DFT results

At the HSE06+D3 level, BiKMg2Te [Pnma, No. 62] shows a computed min. direct gap of 1.24 eV, a bandgap calculated with spin–orbit coupling (SOC) of 0.98 eV, a D_calc of 4.47 g/cc and an energy above the convex hull of competing phases of 71 meV atom⁻¹. At the r²SCAN+D4 level, ClFNb2O11Ta3 [Cmcm, No. 63] shows an exfoliation energy normalised by in-plane area of 8.4 meV/Å². At the r2SCAN level, Ag2CdSiSe2S2 [C2] shows a computed band gap of 1.1 eV. According to vdW-DF3-opt2, WSeS [Pm] has an interlayer sliding barrier of 1.87 meV/Å². According to r2SCAN, a neutral N vacancy defect in GdN3W [Pna21, No. 33] (in the nitrogen-rich limit) has a defect formation energy of 2.1 eV. At the PBEsol level, Cs3Sc8Th3Se16 [P3m1] shows a heat of formation of -1.7 eV per atom. At the vdW-DF3-opt2 level, Tl2Ge2S3 [R-3m] shows a computed energy gap of a single layer in vacuum of 0.54 eV. According to r2SCAN, CsCl-type AuCd has a net spin moment of 0.0 μB/atom. Experimentally, AlSb (F-43m) has a band gap of 1.6 eV (300 K). According to an optimally tuned hybrid with spin-orbit coupling, AlSb [F-43m, No. 216] has a computed band gap of 1.7 eV. According to r2SCAN, N3Pt6Ru3Ti7 [Pm-3m, No. 221] has a net spin moment of 0.0 μB/atom. At the r²SCAN+rVV10 level, IrSSb [Pmn21, No. 31] shows a heat of formation of -0.6 eV per atom. According to r2SCAN, CaLaTh2N4 [P2/m] has a D_calc of 8.34 g/cc, an energy above the convex hull of competing phases of 26 meV atom⁻¹, a cohesive energy of the solid of 6.27 eV per atom and a density of states at the Fermi level of 0.22 per eV per atom. At the PBEsol level, Pt4Ag3Au5 [P-62m] shows a bulk modulus K of 193 GPa. According to r²SCAN+rVV10, AlF31Mg3OZn12 [P1, No. 1] has a G of 39 GPa and a Young modulus of 106 GPa. According to r2SCAN, a (0 2 3) slab of LaMg2Ru [Cmcm, No. 63] has a WF of 2.7 eV. At the the study of doping limits (r²SCAN+rVV10, against HSE06's band edges) level, Pb3MgSe4 [R-3m] shows a p-type dopability limit above the valence band edge of -0.89 eV and an n-type doping limit (E_CBM − E_F) of 0.11 eV. According to r2SCAN, Ge3Zr5 [P63/mcm, No. 193] has a G of 80 GPa and a Young modulus of 198 GPa. At the r2SCAN level, Au3DySb4Sm2 [I-42d, No. 122] (remark: 4f moments left out) shows a net spin moment of 0.0 μB/atom. At the r²SCANh level, Bi4Ge6O17Se [P1, No. 1] shows a computed min. direct gap of 4.04 eV, a bandgap calculated with spin–orbit coupling (SOC) of 3.63 eV, a D_calc of 6.09 g/cc and an energy above the convex hull of competing phases of 65 meV atom⁻¹. According to r2SCAN, LuMnSi2 [C2/m, No. 12] has a G of 62 GPa and a Young modulus of 154 GPa. According to r²SCAN+rVV10, BrClNTa [C2/m, No. 12] has a cell volume per atom of 22 Å³ per atom. At the r2SCAN level, AcZr35 [P-6m2, No. 187] shows a net spin moment of 0.0 μB/atom. At the r2SCAN level, B2O3 [Pbcn, No. 60] shows a net spin moment of 0.0 μB/atom. According to HSE06+D3, Al5Cd4CsTe12 [P1, No. 1] has a computed band gap of 2.7 eV. At the r2SCAN level, Ba2N3Ta [C2/c, No. 15] shows a cell volume per atom of 20 Å³ per atom. At the r2SCAN level, Pb3HgRu4O14 [R-3m] shows a net spin moment of 0.0 μB/atom. At the r2SCAN level, a (0 0 1) slab of As2O7Pb2 [C2/m, No. 12] (remark: perhaps lowered by a distortion) shows a surface formation energy of 0.3 J m-2. At the r²SCAN+rVV10 level, SSeZr [F-43m, No. 216] shows a heat of formation of -1.7 eV per atom. At the r2SCAN level, O12V5 [Pmmn, No. 59] (remark: the magnetic order is undecided) shows a maximum local moment m_max of 0.31 Bohr magnetons, a magnetisation μ_0M of 0.06 T, an unsigned degree of spin polarisation at E_F of 100 % and an energy advantage of parallel spin alignment over the best alternative arrangement of 0.0 meV per magnetic atom. At the r²SCAN+rVV10 level, Ga3I [I-42d, No. 122] shows a net spin moment of 0.0 μB/atom. At the r²SCAN+rVV10 level, Zn5Ga10Se12S8 [I-42m] shows a D_calc of 4.74 g/cc, an energy above the convex hull of competing phases of 16 meV atom⁻¹ and a cohesive energy of the solid of 3.53 eV per atom. According to r²SCAN+rVV10, Hf2Mg3Sc6Te16 [C2/m, No. 12] has a G of 25 GPa and a Young modulus of 62 GPa.